DFT results

crystal & space group & functional & lowest zone-center optical phonon frequency (negative if imaginary) [cm-1] & ⟨ε∞⟩ & zero-frequency electronic refractive index (directional average) \\
\hline
ZrHfO4 & Pmmn & LDA & 53.15 & 5.391 & 2.322 \\